Simulation summary

Crystal	System	Theory	Remark	Result
underdense amorphous InGaZnO4 of density 4.75 g/cm³	O atom (bonded to 2 In and 1 Ga; 2.71 Å from the defect) at an O vacancy (charge 0; the missing O was bonded to 2 In and 1 Ga; nearest metals In at 1.5 Å, Ga at 1.9 Å, Zn at 3.0 Å, In at 3.1 Å and Ga at 3.4 Å)	HSE06 on r2SCAN geometries	such values missed their lab check; a learned potential made the glass; includes a lasting rearrangement of the glass	oxygen-17 quadrupolar coupling C_Q 3.93 MHz
amorphous Ga-Zn mixed oxide with a molar Ga-to-Zn ratio of 1:5	O atom (bonded to 4 Zn at 1.93 to 2.07 Å), pristine, quenched model 2	DFT (r2SCAN)	such values missed their lab check; a learned potential made the glass	oxygen-17 quadrupolar coupling C_Q -3.23 MHz; electric field gradient asymmetry parameter 0.16
amorphous In-Zn oxide (In:Zn = 1:2)	O atom (bonded to 2 In and 1 Zn at 2.04 to 2.09 Å), defect-free, quenched sample 1	DFT (r2SCAN)	such values missed their lab check; a learned potential made the glass	oxygen-17 quadrupolar coupling C_Q 4.59 MHz; electric field gradient asymmetry parameter 0.76
amorphous In-Ga-Zn-O (In:Ga:Zn = 4:1:1)	O atom (bonded to 3 In; 3.29 Å from the defect) at an O vacancy (charge 0; the missing O was bonded to 1 In, 1 Ga and 2 Zn; nearest metals Ga at 1.6 Å, In at 1.7 Å, Zn at 2.4 Å, Zn at 2.5 Å and Zn at 3.5 Å)	LAK on r2SCAN geometries	such values missed their lab check; a learned potential made the glass	oxygen-17 quadrupolar coupling C_Q 5.19 MHz
amorphous Ga-Zn mixed oxide with a molar Ga-to-Zn ratio of 1:2	O atom (bonded to 1 Ga and 2 Zn; 2.94 Å from the defect) at an O vacancy (charge 0; the missing O was bonded to 1 Ga and 2 Zn; nearest metals Zn at 1.4 Å, Ga at 1.5 Å, Zn at 2.2 Å, Ga at 3.2 Å and Ga at 3.5 Å)	HSE06 on r2SCAN geometries	such values missed their lab check; a learned potential made the glass; the sign means little, as η is near 1	oxygen-17 quadrupolar coupling C_Q -4.14 MHz
amorphous In-Ga-Zn oxide (In:Ga:Zn = 10:1:1)	O atom (bonded to 3 In; to 4 In without the defect; 2.74 Å from the defect) at interstitial H (charge -1; as a hydroxyl; nearest metals In at 2.4 Å, In at 2.5 Å, In at 2.6 Å, In at 2.9 Å and In at 3.1 Å)	HSE06 on r2SCAN geometries	such values missed their lab check; a learned potential made the glass; it may ionize in a larger cell; metals trap two of the electrons, and in HSE06 such forms are almost never as stable as charge +1	oxygen-17 quadrupolar coupling C_Q -3.21 MHz
amorphous In-Ga-Zn oxide (In:Ga:Zn = 5:1:6)	O atom (bonded to 3 In; 3.54 Å from the defect) at an O vacancy holding one H (charge +1; as H on metal; the missing O was bonded to 4 In; nearest metals In at 1.9 Å, In at 2.3 Å, In at 2.3 Å, In at 2.4 Å and In at 3.8 Å)	HSE06 on r2SCAN geometries	such values missed their lab check; a learned potential made the glass	oxygen-17 quadrupolar coupling C_Q 3.34 MHz
amorphous In-Zn oxide (In:Zn = 1:5)	O atom (bonded to 1 In and 3 Zn at 1.96 to 2.23 Å) (the lower in coupling of 2 such), defect-free, quenched sample 2	HSE06 on r2SCAN geometries	such values missed their lab check; a learned potential made the glass	oxygen-17 quadrupolar coupling C_Q -3.09 MHz
amorphous In-Ga-Zn-O (In:Ga:Zn = 2:2:1)	O atom (bonded to 2 In and 1 Ga; 3.36 Å from the defect) at interstitial H (charge +1; as a hydroxyl; nearest metals In at 2.3 Å, Ga at 2.6 Å, In at 2.6 Å, In at 2.7 Å and Ga at 2.9 Å)	LAK on r2SCAN geometries	such values missed their lab check; a learned potential made the glass	oxygen-17 quadrupolar coupling C_Q 4.99 MHz
amorphous In-Ga-Zn-O (In:Ga:Zn = 3:1:2)	O atom (bonded to 2 In and 2 Zn; 3.15 Å from the defect) at interstitial H (charge -1; as H on metal; nearest metals Zn at 1.7 Å, Zn at 1.7 Å, In at 3.0 Å, In at 3.2 Å and Ga at 3.3 Å)	DFT (r2SCAN)	such values missed their lab check; a learned potential made the glass; the structure isn't a minimum in HSE06; usually not the lowest form at this charge; includes a lasting rearrangement of the glass	oxygen-17 quadrupolar coupling C_Q -2.05 MHz; electric field gradient asymmetry parameter 0.61
amorphous In-Ga-Zn-O (In:Ga:Zn = 1:3:2)	O atom (bonded to 2 Ga and 1 Zn; 3.08 Å from the defect) at an O vacancy holding one H (charge -1; as H on metal; the missing O was bonded to 3 Ga; nearest metals Ga at 1.6 Å, Ga at 1.8 Å, Ga at 2.1 Å, Ga at 3.4 Å and Ga at 3.6 Å)	LAK on r2SCAN geometries	such values missed their lab check; a learned potential made the glass; metals trap two of the electrons, and in HSE06 such forms are almost never as stable as charge +1	oxygen-17 quadrupolar coupling C_Q 5.70 MHz
amorphous In-Ga-Zn oxide (In:Ga:Zn = 1:1:2)	O atom (bonded to 1 In and 3 Zn at 1.94 to 2.08 Å), defect-free, quenched sample 4	LAK on r2SCAN geometries	such values missed their lab check; a learned potential made the glass	oxygen-17 quadrupolar coupling C_Q -2.14 MHz
amorphous In-Ga-Zn-O (In:Ga:Zn = 4:2:3)	O atom (bonded to 2 In and 2 Ga; 3.20 Å from the defect) at an O vacancy holding one H (charge -1; as H on metal; the missing O was bonded to 1 In, 1 Ga and 2 Zn; nearest metals In at 1.4 Å, In at 2.1 Å, In at 2.1 Å, Zn at 3.0 Å and Ga at 3.4 Å)	LAK on r2SCAN geometries	such values missed their lab check; a learned potential made the glass; metals trap two of the electrons, and in HSE06 such forms are almost never as stable as charge +1	oxygen-17 quadrupolar coupling C_Q 2.18 MHz
amorphous In-Ga-Zn-O (In:Ga:Zn = 1:3:6)	O atom (bonded to 1 In and 2 Zn at 1.95 to 2.03 Å), pristine, quenched model 4	HSE06 on r2SCAN geometries	such values missed their lab check; a learned potential made the glass	oxygen-17 quadrupolar coupling C_Q 6.22 MHz
amorphous Ga-Zn mixed oxide with a molar Ga-to-Zn ratio of 5:1	O atom (bonded to 3 Ga and 1 Zn at 1.92 to 2.03 Å), pristine, quenched model 1	HSE06 on r2SCAN geometries	such values missed their lab check; a learned potential made the glass	oxygen-17 quadrupolar coupling C_Q 1.75 MHz
amorphous In-Ga-Zn oxide (In:Ga:Zn = 1:2:1)	O atom (bonded to 3 Ga; 2.72 Å from the defect) at interstitial H (charge -1; as H on metal; nearest metals Ga at 1.6 Å, Ga at 2.4 Å, Ga at 2.7 Å, Ga at 2.8 Å and Zn at 3.4 Å)	HSE06 on r2SCAN geometries	such values missed their lab check; a learned potential made the glass; usually not the lowest form at this charge	oxygen-17 quadrupolar coupling C_Q 5.52 MHz